Computed values

With r2SCAN ΔSCF on r2SCAN+rVV10 geometries, we obtain for a surface Mo atom (bonded to 10 Mo, and to I and Ti of the adsorbate; 0.1 Å above the adsorbate-free surface's top heavy atom; one of 2 alike) beside intact adsorbed TiI4 on bare Mo(110) (coverage 0.89 per nm²) (remark: its lab check passed, but had no case like this; partly dissociated, with a bond stretched by over 18%; at best metastable, as a reacted form is lower) a core-level Mo 3d5/2 binding energy (from the Fermi level, calibrated to one measured line) of 227.79 eV, a core-level Mo 3d5/2 binding-energy shift (relative to the substrate's own line) of -0.11 eV, an initial-state part of the Mo 3d5/2 shift (relative to the substrate's own line) of 0.03 eV and a final-state (screening) part of the Mo 3d5/2 shift (relative to the substrate's own line) of -0.14 eV.